DFT results

According to PBE, a neutral N vacancy (site 6 of 6) in In2GaAl3N6 (space group P3m1) (36-atom cell) has an average outward movement of the atoms coordinating the defect site of -0.081 Å and a largest host-atom relaxation distance of 0.167 Å.
At the PBEsol level, a neutral Se-on-Hg antisite defect (next to 4 Te) in Hg2ZnSeTe2 (space group Imm2, No. 44) (30 atoms per supercell) shows an average outward movement of the atoms coordinating the defect site of 0.020 Å and a largest host-atom relaxation distance of 0.321 Å.
At the r2SCAN level, a neutral Mg-on-Au antisite defect in Mg4Ag3Au (space group Im-3m, No. 229) (64 atoms per supercell) shows an average outward movement of the atoms coordinating the defect site of 0.111 Å and a largest host-atom relaxation distance of 0.111 Å.
According to r2SCAN+D3(BJ), a neutral Se-on-Te antisite defect in WMoSe3Te (space group P3m1, No. 156) (24 atoms per supercell) has an average outward movement of the atoms coordinating the defect site of -0.033 Å and a largest host-atom relaxation distance of 0.034 Å.
According to r2SCAN, a neutral Y monovacancy (7-fold site) in Sc4Y2O9 (space group R3, No. 146) (60 atoms per supercell) has an average outward movement of the atoms coordinating the defect site of 0.239 Å and a largest host-atom relaxation distance of 0.709 Å.
At the PBEsol level, a neutral Rb monovacancy in Rb2MoAgCl6 (space group Fm-3m, No. 225) (30 atoms per supercell) shows an average outward movement of the atoms coordinating the defect site of 0.071 Å and a largest host-atom relaxation distance of 0.123 Å.
According to r2SCAN, a neutral S vacancy in Zn2SSe (space group R3m) (28-atom cell) has an average outward movement of the atoms coordinating the defect site of -0.195 Å and a largest host-atom relaxation distance of 0.695 Å.
According to PBEsol, a neutral O vacancy in LaNbO4 (space group I41/a) (24-atom cell) has an average outward movement of the atoms coordinating the defect site of -0.066 Å and a largest host-atom relaxation distance of 0.181 Å.
According to PBE+D3(BJ), a neutral Se-on-Mo antisite defect (site 1 of 3) in WMo3S3Se5 (space group P3m1, No. 156) (36 atoms per supercell) has an average outward movement of the atoms coordinating the defect site of 0.135 Å and a largest host-atom relaxation distance of 0.202 Å.
According to PBE, a neutral C monovacancy (site 2 of 2) in Ti4C3N (space group R-3m, No. 166) (32 atoms per supercell) has an average outward movement of the atoms coordinating the defect site of 0.078 Å and a largest host-atom relaxation distance of 0.079 Å.
At the PBEsol level, a neutral Li monovacancy in LiAlSn2O6 (space group R3, No. 146) (40 atoms per supercell) shows an average outward movement of the atoms coordinating the defect site of 0.093 Å and a largest host-atom relaxation distance of 0.117 Å.
According to PBEsol, a neutral S monovacancy in lautite (CuAsS) (24 atoms per supercell) has an average outward movement of the atoms coordinating the defect site of 0.261 Å and a largest host-atom relaxation distance of 0.507 Å.
At the PBE level, a neutral C-on-Si antisite defect in wurtzite SiC (36 atoms per supercell) shows an average outward movement of the atoms coordinating the defect site of -0.208 Å and a largest host-atom relaxation distance of 0.209 Å.
At the LDA level, a neutral Si-on-N antisite defect (site 8 of 8) in ordered Ge1.5Si1.5N4 (space group Pm, No. 6) (28 atoms per supercell) shows an average outward movement of the atoms coordinating the defect site of 0.173 Å and a largest host-atom relaxation distance of 0.373 Å.
At the PBE level, a neutral In-on-As antisite defect in ordered InP0.5As0.5 (space group P-4m2, No. 115) (32 atoms per supercell) shows an average outward movement of the atoms coordinating the defect site of 0.117 Å and a largest host-atom relaxation distance of 0.180 Å.
At the PBEsol level, a neutral Ge monovacancy (4-fold site) in cubic spinel Ge3N4 (28 atoms per supercell) shows an average outward movement of the atoms coordinating the defect site of 0.275 Å and a largest host-atom relaxation distance of 0.284 Å.